First-principles data

| Compound | Symmetry | Functional | Remark | Energy of mixing ΔE_mix (reference states: Co₄N and Pd₄N, both in space group Pm3̄m) [meV atom⁻¹] |
|---|---|---|---|---|
| cobalt palladium nitride (Co₅Pd₃N₂) | I4/mmm | PBE | doubtful: the cell and its end members may not have kept one structure | -65.12 |